compound & space group & case & functional & remark & result \\
\hline
tetragonal MoTa$_2$Si$_2$ & P4/mbm, tetragonal & - & DFT-PBEsol & - & elastic modulus C$_{33}$ 308.7 GPa; elastic modulus C$_{44}$ 160.3 GPa; ν (Hill average) 0.264; polycrystalline longitudinal elastic wave velocity v$_l$ 5.947 km s⁻¹; aggregate shear-wave velocity V$_S$ 3.366 km s⁻¹; θ$_D$ from the mean sound velocity 451.7 K \\
monoclinic GaInPSb & Cm, monoclinic & substitutional Al on the In site (next to 1 P and 3 Sb), 1-in-9 replacement & DFT-HSE06 & doubtful: it includes the strain energy of another functional's geometry & energy of substitution -0.50 eV \\